First-principles data

Calculations on selenium substituting for oxygen in Aurivillius-phase SrBi2Ta2O9 (Cmc21, orthorhombic) (at the 8b Wyckoff position, CN = 1 (Ta), d_avg = 1.89 Å, growth conditions most favourable for incorporation, Δμ(Se) = 0 eV, Δμ(O) = -1.52 eV, zero = pure element) with r2SCAN with HSE06 band edges (remark: an unsure finite-size correction; not checked against measurements) yield a formation energy with Fermi level at valence band top (charge +6) of -10.34 eV. Calculations on tungsten in an interstitial position in B-Nb2O5 (under the most favourable growth conditions for the dopant, Δμ_W = -0.05 eV relative to the elemental phase) with r2SCAN with HSE06 band edges (remark: a lower state may be missing; an unsure finite-size correction; not checked against measurements) yield a formation energy with Fermi level at valence band top (charge +5) of -14.58 eV. With r2SCAN+rVV10 with HSE06 band edges + a hydrogenic model with r2SCAN's band mass, we obtain for gold in an interstitial position in rocksalt PbSe (Fm-3m, cubic) (under the most favourable growth conditions for the dopant, Δμ_Au = 0 eV relative to the elemental phase) (remark: a lower state may be missing; not checked against measurements) a formation energy with Fermi level at valence band top (charge 0) of 1.71 eV. Calculations on bismuth substituting for gallium in ordered Ga0.75Al0.25P (P-43m, cubic) (ordered alloy, at the chemical-potential limit that minimizes the defect formation energy, μ_Bi = 0 eV and μ_Ga = -1.05 eV referenced to the elements) with r2SCAN with HSE06 band edges (remark: not checked against measurements) yield a formation energy with Fermi level at valence band top (charge +2) of 0.47 eV, a formation energy with Fermi level at valence band top (charge +1) of 0.94 eV, a formation energy with Fermi level at valence band top (charge 0) of 2.02 eV and a formation energy with Fermi level in mid gap of 2.02 eV. With r2SCAN with HSE06 band edges, we obtain for silver in an interstitial position in CaF2 (Fm-3m, cubic) (under the most favourable growth conditions for the dopant, Δμ_Ag = 0 eV relative to the elemental phase) (remark: a lower state may be missing; an unsure finite-size correction; not checked against measurements) a formation energy with Fermi level at valence band top (charge +2) of -3.21 eV. Calculations on fluorine in an interstitial position in ordered Mg0.75Cd0.25Te (P-43m, cubic) (ordered phase of the alloy, optimal growth conditions for incorporation, F chemical potential -4.83 eV relative to its elemental reference) with r2SCAN+rVV10 with HSE06 band edges (remark: a lower state may be missing; not checked against measurements) yield a formation energy with Fermi level at valence band top (charge +1) of 1.45 eV, a formation energy with Fermi level at valence band top (charge -1) of 2.35 eV and a formation energy with Fermi level in mid gap of 0.98 eV. Calculations on lithium substituting for yttrium in YAG (Y3Al5O12) (under the most favourable growth conditions for the dopant, Δμ_Li = -2.97 eV and Δμ_Y = -8.29 eV relative to the elemental phases) with r2SCAN with HSE06 band edges + a polaron self-interaction correction (remark: not checked against measurements) yield a formation energy with Fermi level at valence band top (charge -1) of 5.33 eV. Calculations on interstitial Pt in As2Se3 (C2/m) (in the growth that favours it most, with chemical potentials relative to the elements of -1.27 eV for Pt) with r2SCAN+rVV10 with HSE06 band edges (remark: a lower state may be missing; not checked against measurements) yield a formation energy with Fermi level at valence band top (charge +4) of 1.05 eV, a formation energy with Fermi level at valence band top (charge +3) of 1.12 eV, a formation energy with Fermi level at valence band top (charge +2) of 1.06 eV, a formation energy with Fermi level at valence band top (charge +1) of 1.76 eV, a formation energy with Fermi level at valence band top (charge 0) of 1.85 eV and a formation energy with Fermi level at valence band top (charge -1) of 2.71 eV.